Simulation summary

Calculations on BaSrZr₂O₆ (P-6m2, #187) with MACE-MPA-0 (machine-learned potential) yield a highest zone-centre vibration of the computed cell of 817.5 cm⁻¹.
Calculations on Co4AsP3SeS3 (R3) with HSE yield a highest zone-centre vibration of the computed cell of 482.9 cm⁻¹ and an energy of mixing from Co4P4SeS3 and Co4As4SeS3 in the R3 structure of 17.09 meV/atom.
Calculations on Mg3Al (Fmmm) with EAM (force field) yield a highest zone-centre vibration of the computed cell of 300.8 cm⁻¹.
With vdW-DF2, we obtain for Rb₂Ra₂SO₂ (C2/m, #12) a highest zone-centre vibration of the computed cell of 310.3 cm⁻¹.
With SevenNet-l3i5 (machine-learned potential), we obtain for HfNb₂Ni₆Ga₃ (Immm, #71) a highest zone-centre vibration of the computed cell of 217.3 cm⁻¹.
With GGA-PBEsol, we obtain for SiGe₃O₈ (P1, #1) a highest zone-centre vibration of the computed cell of 1038 cm⁻¹ and an energy of mixing from GeO2 and SiO2 in the C2 structure of 7.317 meV/atom.
Calculations on Ba₄AsCl₅ (Immm, #71) with HSE yield a highest zone-centre vibration of the computed cell of 180.8 cm⁻¹.
Calculations on CaFeOS (Cmc2₁, #36) with r²SCAN yield a highest zone-centre vibration of the computed cell of 670.8 cm⁻¹ and a largest spin moment on one atom of 3.095 μB.
Calculations on CuBrCl (P2/m, #10) with r2SCAN+D3(BJ) (remark: doubtful) yield a highest zone-centre vibration of the computed cell of 303.2 cm⁻¹.
With HISS, we obtain for K₃BrCl₂F₆ (C2/m, #12) a highest zone-centre vibration of the computed cell of 501.9 cm⁻¹ and an energy of mixing from KClF2 and KBrF2 in the R-3m structure of 0.780 meV/atom.
With GGA-PBEsol, we obtain for Rb₂NaRhI₄Br₂ (C2/m, #12) a highest zone-centre vibration of the computed cell of 244.5 cm⁻¹ and an energy of mixing from Rb2NaRhBr6 and Rb2NaRhI6 in the P-3m1 structure of 2.203 meV/atom.
With GGA-PBEsol, we obtain for CsBaBr3 (R-3c) (on the lattice of CsPbBr3) a highest zone-centre vibration of the computed cell of 176.6 cm⁻¹.
With r²SCAN, we obtain for Pb4Sn2SeSTe4 (Cm) (remark: doubtful: the cells may differ in a second way, such as a distortion that only some of them made, so their differences needn't come from the stated change) a highest zone-centre vibration of the computed cell of 191.3 cm⁻¹ and an energy of mixing from Pb2SnSeTe2 and Pb2SnSTe2 in the P3m1 structure of -1.199 meV/atom.
Calculations on Zn₅CdO₆ (R32, #155) with GGA-PBEsol yield a highest zone-centre vibration of the computed cell of 574.7 cm⁻¹.
With GGA-PBEsol, we obtain for argentous oxide (Imma, #74) a highest zone-centre vibration of the computed cell of 482.2 cm⁻¹.
Calculations on Ga₃AlSbAs₃ (Amm2, #38) with r²SCAN yield a highest zone-centre vibration of the computed cell of 366.4 cm⁻¹ and an energy of mixing from Ga3AlSb4 and Ga3AlAs4 in the Amm2 structure of 43.82 meV/atom.
Calculations on hafnium zirconate (P-4m2, #115) (SL with (m, n) = (1, 1)) with GGA-PBEsol yield a highest zone-centre vibration of the computed cell of 649.1 cm⁻¹.
Calculations on ZnSb₂S (R3m, #160) with r2SCAN+D3(BJ) yield a highest zone-centre vibration of the computed cell of 337.5 cm⁻¹.
With r2SCAN+D3(BJ)-ATM, we obtain for NaLi₂VS₂Se₂ (Cmm2, #35) a highest zone-centre vibration of the computed cell of 519.9 cm⁻¹ and an energy of mixing from Li3VS2Se2 and Na3VS2Se2 in the Cmm2 structure of -3.247 meV/atom.
With GGA-PBEsol, we obtain for Hf₃PbO₈ (Immm, #71) a highest zone-centre vibration of the computed cell of 754.1 cm⁻¹.
Calculations on hafnium dioxide (Pa-3, #205) with GGA-PBEsol yield a highest zone-centre vibration of the computed cell of 685.9 cm⁻¹.
Calculations on CsCl-type ruthenium monosilicide with GGA-PBEsol yield a highest zone-centre vibration of the computed cell of 326.0 cm⁻¹, a Poisson's ratio (Hill average) of 0.313, a longitudinal speed of sound in a polycrystal of 7.062 km/s, a transverse speed of sound in a polycrystal of 3.686 km/s and an elastic Debye temperature of 531.4 K.
Calculations on InGa₂AlAsP₃ (Cm, #8) with GGA-PBEsol yield a highest zone-centre vibration of the computed cell of 409.4 cm⁻¹ and an energy of mixing from InGa2AlP4 and InGa2AlAs4 in the P-42m structure of 5.269 meV/atom.
With LDA, we obtain for TaCoGe (F-43m) a highest zone-centre vibration of the computed cell of 326.3 cm⁻¹.
With GGA-PBEsol, we obtain for GaInB₃As₅ (Cm, #8) a highest zone-centre vibration of the computed cell of 636.1 cm⁻¹ and an energy of mixing from GaB4As5 and GaIn4As5 in the Cm structure of 110.8 meV/atom.
With PET-MAD-S 1.6 (machine-learned potential), we obtain for Sr2MgCu (Cmmm) a highest zone-centre vibration of the computed cell of 169.0 cm⁻¹.
With MACE-MPA-0+D3(BJ) (machine-learned potential), we obtain for YHSeS (Pm, #6) a highest zone-centre vibration of the computed cell of 2495 cm⁻¹ and an energy of mixing from YHSe2 and YHS2 in the Pmn21 structure of 9.911 meV/atom.
With r2SCAN+D3(BJ)-ATM, we obtain for La₂YC₃O₉F₃ (Amm2, #38) a highest zone-centre vibration of the computed cell of 1480 cm⁻¹.
Calculations on Ag₂CuAl (P4/mmm, #123) with PET-MAD-S 1.6 (machine-learned potential) (remark: doubtful: it relaxed to a cell whose proportions differ from the given one's by over 8%) yield a highest zone-centre vibration of the computed cell of 272.3 cm⁻¹.
With MACE-MPA-0 (machine-learned potential), we obtain for CaTiSnO₅ (C2/c, #15) (remark: doubtful: it relaxed to a cell whose proportions differ from the given one's by over 8%) a highest zone-centre vibration of the computed cell of 744.2 cm⁻¹.
With HSE06+D3, we obtain for CuS2Cl (C2221) (remark: doubtful: it relaxed to a cell whose proportions differ from the given one's by over 8%) a highest zone-centre vibration of the computed cell of 699.4 cm⁻¹.
With SevenNet-l3i5 (machine-learned potential), we obtain for Ti₂NbMoN₂ (P4mm, #99) (remark: doubtful: it relaxed to a cell whose proportions differ from the given one's by over 8%) a highest zone-centre vibration of the computed cell of 593.4 cm⁻¹ and an energy of mixing from TiMoN and TiNbN in the P4/nmm structure of 78.78 meV/atom.